Crystal & Symmetry & Method & Result \\
\hline
Zn$_{8}$Rh$_{4}$Sr & #139 & r2SCAN & ε″ (interband, 0.5 eV) 59; ε″ (interband, 0.75 eV) 37; ε″ (interband, 1 eV) 27; ε″ (interband, 1.25 eV) 19; ε″ (interband, 1.5 eV) 14; ε″ (interband, 2 eV) 11 \\
SnPd$_{4}$La$_{2}$Sb$_{3}$ & #115 & r2SCAN & ΔH$_{f}$ -0.95 eV per atom \\
Pt$_{6}$RhMn & #225 & r2SCAN & magnitude of the Mn spin magnetic moment with spin-orbit coupling 4.15 μ_B \\
BaPtBi2 & Cmcm & r²SCAN+rVV10 & average Bader volume of Ba 29.0 Å^3; average Bader volume of Pt 27.1 Å^3; average Bader volume of Bi 33.0 Å^3 \\